{"compound": "zinc-blende BP", "space_group": "F-43m", "system": "Bi on B's site, in the growth that favours it most, with chemical potentials relative to the elements of 0 eV for Bi and -0.96 eV for B", "method": "r2SCAN with HSE06 band edges", "remark": "not converged with the cell's size; not checked against measurements", "E_form at the VBM (q = +1) [eV]": 5.85, "E_form at the VBM (q = 0) [eV]": 7.18, "energy of defect formation with the Fermi level at the gap centre [eV]": 6.83}